Simulation summary

- rhombohedral TaPaC₂ in R-3m, #166: linear response in PBEsol electron-phonon coupling strength 0.25
- TcBe2 in Fd-3m: linear response in PBEsol electron-phonon coupling strength 0.45